Computed values

We ran ωB97M-V/SMD//B3LYP-D4 on the wet-etch reaction in which aqueous OH⁻ breaks the Ge-Ge bond of germanium modeled as a GeH(GeH₃)(OH)-GeH₃ cluster (explicit solvation by 3 further H2O, 1 mol dm⁻³ etchant, by an associative mechanism) (remark: this method missed its lab check) and found that its ΔG of the product complex vs. separated reactants (25 °C) is 14.1 kJ mol⁻¹.

We ran DFT (LDA) on layered hexagonal (held flat) AlN with Lu on 33.3% of the cation sites (clamped to the wurtzite phase's (0001) plane at -1% biaxial strain, one quasi-random Al32Lu16N48 cell) (remark: not checked against measurements) and found that its lattice constant a is 3.257 Å and its lattice constant c is 4.665 Å.

When S on O's site in bixbyite In2O3 in Ia-3 (charge +2, atom: In with 5 O at 2.07 to 2.66 Å and 1 S at 2.37 Å, 2.4 Å from the defect) is calculated with r²SCAN ΔSCF (remark: such values missed their lab check, which had only other elements), the In 3d XPS chemical shift vs. the equivalent site in the defect-free crystal is 1.02 eV, the In 3d core-level binding energy shift relative to the average over In sites in the perfect crystal is 1.04 eV, the initial-state contribution to the In 3d core-level shift relative to the same site in the perfect crystal is 1.22 eV and the screening contribution to the In 3d binding-energy shift with respect to the corresponding site in the pristine crystal is -0.20 eV.

We ran LAK on r²SCAN geometries on an O atom (bonded to 2 In and 2 Zn; to 3 In and 1 Zn without the defect; 3.48 Å from the defect) at an O vacancy (charge 0; the missing O was bonded to 1 In, 1 Ga and 1 Zn; nearest metals In at 1.1 Å, Zn at 1.8 Å, Ga at 2.9 Å, Zn at 3.1 Å and Zn at 3.3 Å) in amorphous In-Ga-Zn oxide (In:Ga:Zn = 1:1:4) (remark: such values missed their lab check; a learned potential made the glass) and found that its NQCC C_Q for ¹⁷O is 1.53 MHz.

When gaseous GaMe(nBu) (name: butyl(methyl)gallium) is calculated with ωB97M-V without VV10//ωB97X-D3(BJ) (remark: not checked against measurements), the static isotropic electronic polarizability α_iso is 15.3 Å³.

When Zn-site B in ZnSe is calculated with DD-RSH-CAM (remark: a charge may not be stable; this method missed its lab check), the ε(+1/−1) − Ev is 2.98 eV and the Ec − ε(+1/−1) is 0.10 eV.

When gaseous GeMe3(NCO) (name: (isocyanato)trimethylgermane) is calculated with B2GP-PLYP-D3(BJ)//ωB97X-D3(BJ) (remark: not checked against measurements; the ion is at best metastable; a dipole-bound anion wouldn't show in this basis), the adiabatic electron affinity (EA_a) is -0.79 eV.

When the carbon–bromine neutral-atom pair in isolation (lowest state identified, atoms colliding head-on, vs. initial relative kinetic energy) is calculated with scalar-relativistic LDA (remark: not checked against measurements), the r_min at 1 eV is 1.336 Å, the r_min at 3 eV is 1.290 Å, the r_min at 10 eV is 1.182 Å, the r_min at 30 eV is 1.025 Å, the r_min at 100 eV is 0.802 Å and the r_min at 300 eV is 0.576 Å.